Calculated properties

bare Mo(110), surface Mo atom (bonded to H and 10 Mo; level with the adsorbate-free surface's top heavy atom; one of 4 alike) beside reacted SiH3(NEt2) (split into C4H11NSi (on Mo) and 2 × H (on Mo)), coverage 0.89 per nm² / r2SCAN on r2SCAN+rVV10 geometries (remark: other products may be lower) / ground-state Bader charge of Mo: 0.08 e / net Bader charge of the core-ionized molybdenum atom, core-hole charge included: -0.36 e / full span of initial-state Mo 3d5/2 XPS shifts within the set of like atoms (highest − lowest): 0.09 eV
COOH(ads) → CO<sub>2</sub>(ads) + H(ads) on HfN(100) with mixed Hf/N termination / r2SCAN+rVV10//rev-vdW-DF2 (remark: not checked against measurements) / reaction energy for separately adsorbed reactants and products: -0.89 eV
SiBr<sub>4</sub> + SiCl<sub>4</sub> → SiBr<sub>3</sub>Cl + SiBrCl<sub>3</sub> (gas-phase ligand exchange) / transition-state theory with Eckart tunneling on r2SCAN-D4//ωB97X-D3(BJ) (remark: not checked against measurements) / common logarithm of the high-pressure limiting rate coefficient in cm³ molecule⁻¹ s⁻¹ at 100 °C: -44.4 / common logarithm of the high-pressure limiting rate coefficient in cm³ molecule⁻¹ s⁻¹ at 200 °C: -38.1 / common logarithm of the high-pressure limiting rate coefficient in cm³ molecule⁻¹ s⁻¹ at 300 °C: -34.0 / common logarithm of the high-pressure limiting rate coefficient in cm³ molecule⁻¹ s⁻¹ at 400 °C: -31.0
indium gallium oxide (amorphous, 1 In per 2 Ga), Ga atom (bonded to 5 O; 3.82 Å from the defect) at interstitial H (charge +1; as a hydroxyl; nearest metals Ga at 2.5 Å, Ga at 2.7 Å, Ga at 2.7 Å, In at 2.7 Å and Ga at 3.3 Å) / LAK on r2SCAN geometries (remark: such values missed their lab check; a learned potential made the glass) / quadrupole interaction constant C_Q of the ⁷¹Ga nucleus: -18.1 MHz
decomposition of adsorbed SiI<sub>3</sub>OCH<sub>3</sub> to adsorbed SiI<sub>2</sub>OCH<sub>3</sub> and adsorbed I on silicon-terminated HfSi(210) (indexed with b < c < a) / harmonic transition-state theory on RPBE//rev-vdW-DF2 (remark: an adsorbate has partly split; it probably has a faster way to split) / lg(k<sub>fwd</sub>/s⁻¹) at 200 °C: 11.8 / lg(k<sub>fwd</sub>/s⁻¹) at 300 °C: 12.0 / lg(k<sub>fwd</sub>/s⁻¹) at 400 °C: 12.0
gaseous Sb(NHMe)3, name: tris(methylamido)antimony / G0W0@ωB97X-D3(BJ)//ωB97X-D3(BJ) (remark: not checked against measurements) / BE of occupied level 2 (levels counted from the highest, degeneracies grouped): 8.5 eV / BE of occupied level 3 (levels counted from the highest, degeneracies grouped): 9.4 eV / BE of occupied level 4 (levels counted from the highest, degeneracies grouped): 10.2 eV / BE of occupied level 5 (levels counted from the highest, degeneracies grouped): 11.6 eV / BE of occupied level 6 (levels counted from the highest, degeneracies grouped): 12.2 eV / BE of occupied level 7 (levels counted from the highest, degeneracies grouped): 13.5 eV
hydroxylated m-HfO<sub>2</sub>(001) at a bridging OH coverage of 7.6 nm⁻², surface O atom (bonded to 2 Hf, and to C of the adsorbate; accepting an H bond from O; 0.1 Å below the adsorbate-free surface's top heavy atom) beside intact adsorbed hexafluoroacetylacetone (enol), areal coverage of 0.95 per square nanometer / r2SCAN on r2SCAN+rVV10 geometries (remark: at best metastable, as a reacted form is lower) / ground-state Bader charge of O: -1.23 e / net Bader charge of the core-ionized oxygen atom, core-hole charge included: -0.74 e
amorphous In-Ga-Zn-O (In:Ga:Zn = 1:4:1), Ga atom (bonded to 4 O at 1.82 to 1.92 Å), melt-quench model no. 7, without defects / HSE06 on r2SCAN geometries (remark: such values missed their lab check; a learned potential made the glass) / quadrupole interaction constant C_Q of the ⁷¹Ga nucleus: 16.3 MHz